Computed values

AgICl2 (#12) by r2SCAN+rVV10 -> electron DOS effective mass 1.2 m_0, effective conduction band density of states (300 K) 3.5e+19 cm⁻³, CB1–CB2 separation 3.23 eV, mh 1.1 m_0, density-of-states mass md* for holes 1.8 m_0, hole effective density of states (Nv) at 300 K 6.1e+19 cm⁻³
CsAsH (C2/m) by r2SCAN+rVV10 -> electron DOS effective mass 1.0 m_0, effective conduction band density of states (300 K) 2.6e+19 cm⁻³, CB1–CB2 separation 0.43 eV, mh 0.59 m_0, density-of-states mass md* for holes 0.64 m_0, hole effective density of states (Nv) at 300 K 1.3e+19 cm⁻³
Pu(HF2)F2 (#63) by r²SCAN -> electron DOS effective mass 33 m_0, effective conduction band density of states (300 K) 4.8e+21 cm⁻³, energy separation to the next conduction band of the same spin 0.12 eV, density-of-states mass md* for holes 26 m_0, hole effective density of states (Nv) at 300 K 3.4e+21 cm⁻³, spacing between the uppermost valence band and the next one of like spin 0.27 eV
MgCd2ZnTe4 (#82) by r2SCAN+rVV10 -> electron DOS effective mass 0.13 m_0, effective conduction band density of states (300 K) 1.2e+18 cm⁻³, CB1–CB2 separation 1.01 eV, mh 0.66 m_0, density-of-states mass md* for holes 1.8 m_0, hole effective density of states (Nv) at 300 K 5.9e+19 cm⁻³
NbSb3(PO4)6 (#146) by r²SCAN -> electron DOS effective mass 0.75 m_0, effective conduction band density of states (300 K) 1.6e+19 cm⁻³, CB1–CB2 separation 0.50 eV, mh 9.2 m_0, density-of-states mass md* for holes 9.4 m_0, hole effective density of states (Nv) at 300 K 7.2e+20 cm⁻³
CsBa2Cr2F11 (I4/mmm) by r2SCAN+U -> electron DOS effective mass 4.4 m_0, effective conduction band density of states (300 K) 2.3e+20 cm⁻³, energy separation to the next conduction band of the same spin 0.21 eV, density-of-states mass md* for holes 28 m_0, hole effective density of states (Nv) at 300 K 3.7e+21 cm⁻³, spacing between the uppermost valence band and the next one of like spin 0.00 eV
K2AgNpO6 (#139) by r²SCAN (remark: Its Ag is formally divalent, but has no moment here. Opposed spins weren't tried, and may lie lower and have a far wider gap, so this state and its values may be false) -> electron DOS effective mass 5.0 m_0, effective conduction band density of states (300 K) 2.8e+20 cm⁻³, CB1–CB2 separation 0.08 eV, mh 1.9 m_0, density-of-states mass md* for holes 4.8 m_0, hole effective density of states (Nv) at 300 K 2.6e+20 cm⁻³
CaVSi4O11 (#33) by r2SCAN+U -> electron DOS effective mass 26 m_0, effective conduction band density of states (300 K) 3.4e+21 cm⁻³, energy separation to the next conduction band of the same spin 0.00 eV, density-of-states mass md* for holes 25 m_0, hole effective density of states (Nv) at 300 K 3.1e+21 cm⁻³, spacing between the uppermost valence band and the next one of like spin 0.00 eV
Cd3MnSe4 (#215) by r2SCAN+rVV10 -> electron DOS effective mass 0.15 m_0, effective conduction band density of states (300 K) 1.5e+18 cm⁻³, energy separation to the next conduction band of the same spin 1.06 eV, mh 1.0 m_0, density-of-states mass md* for holes 2.9 m_0, hole effective density of states (Nv) at 300 K 1.3e+20 cm⁻³
K3Bi3TiS8 (#166) by r2SCAN+rVV10 -> electron DOS effective mass 8.0 m_0, effective conduction band density of states (300 K) 5.7e+20 cm⁻³, CB1–CB2 separation 0.01 eV, mh 0.80 m_0, density-of-states mass md* for holes 8.2 m_0, hole effective density of states (Nv) at 300 K 5.9e+20 cm⁻³
BaCa3Se4 (#123) by r2SCAN+rVV10 -> electron DOS effective mass 0.62 m_0, effective conduction band density of states (300 K) 1.2e+19 cm⁻³, CB1–CB2 separation 0.00 eV, mh 0.64 m_0, density-of-states mass md* for holes 1.4 m_0, hole effective density of states (Nv) at 300 K 4.1e+19 cm⁻³
cubic CsMnF3 (Pm-3m) by r2SCAN+U -> electron DOS effective mass 0.45 m_0, effective conduction band density of states (300 K) 7.7e+18 cm⁻³, energy separation to the next conduction band of the same spin 0.78 eV, mh 15 m_0, density-of-states mass md* for holes 38 m_0, hole effective density of states (Nv) at 300 K 6e+21 cm⁻³
Rb3MnH8 (#186) by r²SCAN -> electron DOS effective mass 15 m_0, effective conduction band density of states (300 K) 1.4e+21 cm⁻³, energy separation to the next conduction band of the same spin 0.00 eV, spin splitting between the conduction band edges 0.69 eV, mh 4.2 m_0, density-of-states mass md* for holes 9.6 m_0
KNiInF6 (#163) by r2SCAN+U -> electron DOS effective mass 0.44 m_0, effective conduction band density of states (300 K) 7.4e+18 cm⁻³, energy separation to the next conduction band of the same spin 0.54 eV, spin splitting between the conduction band edges 0.06 eV, density-of-states mass md* for holes 29 m_0, hole effective density of states (Nv) at 300 K 3.8e+21 cm⁻³
Ce4B4I5 (#12) by r2SCAN+rVV10 -> electron DOS effective mass 2.2 m_0, effective conduction band density of states (300 K) 8.2e+19 cm⁻³, energy separation to the next conduction band of the same spin 0.12 eV, mh 0.28 m_0, density-of-states mass md* for holes 2.8 m_0, hole effective density of states (Nv) at 300 K 1.2e+20 cm⁻³
LaNb3O9 (C2/m) by r²SCAN -> electron DOS effective mass 0.92 m_0, effective conduction band density of states (300 K) 2.2e+19 cm⁻³, CB1–CB2 separation 0.03 eV, mh 2.4 m_0, density-of-states mass md* for holes 3.5 m_0, hole effective density of states (Nv) at 300 K 1.6e+20 cm⁻³